Simulation summary

According to r2SCAN with HSE06 band edges, a bismuth-site vacancy in Cd2BiAg3O6 (space group C2/m, #12) has a trap level Et − Ev (+/0) of 0.49 eV and a trap depth Ec − Et (+/0) of 0.26 eV.
According to r2SCAN+rVV10 with HSE06 band edges, a lithium interstitial in 1T-titanium disulphide has a trap level Et − Ev (+/0) of 0.62 eV and a trap depth Ec − Et (+/0) of 0.00 eV.
According to r2SCAN with HSE06 band edges, fluorine at the sulfur position in Mg2SrS3 (space group P-3m1, #164) (site 2d at 1/3 2/3 0.8) has a trap level Et − Ev (+/0) of 3.50 eV and a trap depth Ec − Et (+/0) of 0.03 eV.
According to r2SCAN+rVV10 with HSE06 band edges, silicon at the nitrogen position in C8H8Cu2N8 (space group P21/c, #14) (site 4e at 0.32 0.04 0.6) has a trap level Et − Ev (+/0) of 0.97 eV, a trap depth Ec − Et (+/0) of 3.12 eV, a trap level Et − Ev (0/−) of 1.96 eV and a trap depth Ec − Et (0/−) of 2.13 eV.
According to HSE06, aluminum at the magnesium position in ordered Mg0.5Cd0.5SiAs2 (space group I-4, #82) has a trap level Et − Ev (+/0) of 1.86 eV and a trap depth Ec − Et (+/0) of 0.03 eV.
At the HSE06 level, chlorine at the oxygen position in beta-diboron trioxide (site 4a at 0 0.25 0.93) (remark: further charges may be stable) shows a trap level Et − Ev (+/−) of 6.20 eV and a trap depth Ec − Et (+/−) of 4.44 eV.
According to r2SCAN+rVV10 with HSE06 band edges, nitrogen at the tellurium position in AlCd2AgTe4 (space group I-42m, #121) has a trap level Et − Ev (0/−) of 0.06 eV and a trap depth Ec − Et (0/−) of 1.77 eV.
According to r2SCAN+rVV10 with HSE06 band edges, an iodine-site vacancy in silver mercuric iodide (space group P-42m, #111) has a trap level Et − Ev (+/−) of 0.96 eV and a trap depth Ec − Et (+/−) of 1.07 eV.